{"formula": "orthorhombic Na2Se3Si", "sg": "Cmc2_1, orthorhombic", "case": "(001)-plane biaxial strain: +1%, cell clamped out of plane", "xc": "PET-OMat-S+D3(BJ) (machine-learned potential)", "total energy per atom referenced to zero strain [meV per atom]": 1.175, "avg. in-plane stress (+ = tension) [GPa]": 0.673}
{"formula": "rhombohedral MnRu2Li intermetallic", "sg": "R-3m, rhombohedral", "xc": "TASK", "net magnetization [μB per atom]": 0.0}
{"formula": "CuO", "sg": "C2/m", "xc": "OFR2", "average DOS within approximately ±0.2 eV of the Fermi level [states/eV per atom]": 0.506, "average Fermi velocity [10⁵ m/s]": 2.549}
{"formula": "cubic strontium hafnium lead oxide SrHfPb2O6", "sg": "F-43m, cubic", "xc": "GAM", "CBM effective mass [m₀]": 0.37}